gas-phase ion-pair formation e⁻ + Co(acac) → Co⁺ + acac⁻ + e⁻, acac: acetylacetonato; CCSD(T)//ωB97X-D3(BJ) (remark: not checked against measurements); thermochemical threshold energy at 0 K 8.74 eV
S⁻ + O channel of DEA to gaseous SO; ωB97M-V//ωB97X-D3(BJ) (remark: not checked against measurements); thermochemical threshold energy at 0 K 3.27 eV
gas-phase ion-pair formation e⁻ + ZnF(acac) → ZnF⁻ + acac⁺ (rearranged) + e⁻, acac: acetylacetonato; B2GP-PLYP-D3(BJ)//ωB97X-D3(BJ) (remark: not checked against measurements); thermochemical threshold energy at 0 K 10.60 eV
Ge⁺ production in the gas phase through e⁻ + GeO → Ge⁺ + O + 2e⁻; r2SCAN-D4//ωB97X-D3(BJ) (remark: not checked against measurements); thermochemical threshold energy at 0 K 14.71 eV
the gas-phase dissociative electron attachment e⁻ + BCl2(Me-amd) → BCl(Me-amd)⁻ + Cl, Me-amd: N,N'-dimethylacetamidinato; B2GP-PLYP-D3(BJ)//ωB97X-D3(BJ) (remark: not checked against measurements); thermochemical threshold energy at 0 K 3.95 eV
gas-phase dissociative electron attachment e⁻ + SnMe(OH) → SnMe + OH⁻; PBE0-D3(BJ)//ωB97X-D3(BJ) (remark: not checked against measurements); thermochemical threshold energy at 0 K 2.23 eV
the gas-phase ion-pair formation e⁻ + SiCl(NH2)2 → SiCl(NH2)⁺ + NH2⁻ + e⁻; ωB97M-V//ωB97X-D3(BJ) (remark: not checked against measurements); thermochemical threshold energy at 0 K 10.71 eV
the gas-phase dissociative electron attachment e⁻ + IF3 → IF2⁻ + F; ωB97M-V//ωB97X-D3(BJ) (remark: not checked against measurements); thermochemical threshold energy at 0 K -1.06 eV
gas-phase dissociative electron attachment e⁻ + RhCp(PF3) → Rh(PF3) + Cp⁻; B2GP-PLYP-D3(BJ)//ωB97X-D3(BJ) (remark: not checked against measurements; a ground state's spin is unsure); thermochemical threshold energy at 0 K 1.31 eV
gas-phase ion-pair formation e⁻ + c-C5HF7 → C5F7⁺ (SMILES FC1=[C]C(F)(F)C(F)(F)C1(F)F) (rearranged) + H⁻ + e⁻, parent molecule: 1,3,3,4,4,5,5-heptafluorocyclopentene; PBE0-D3(BJ)//ωB97X-D3(BJ) (remark: not checked against measurements); thermochemical threshold energy at 0 K 12.21 eV
electron-impact ion-pair formation from gas-phase CuCl(NH2) giving Cu(NH2)⁺ and Cl⁻; B2GP-PLYP-D3(BJ)//ωB97X-D3(BJ) (remark: not checked against measurements; the double hybrid and the other functionals disagree); thermochemical threshold energy at 0 K 7.05 eV
the gas-phase ion-pair formation e⁻ + CrOF2 → CrOF⁺ + F⁻ + e⁻; CCSD(T)//ωB97X-D3(BJ) (remark: not checked against measurements; some of this molecule's thresholds have a large triples correction; spin-contaminated); thermochemical threshold energy at 0 K 11.05 eV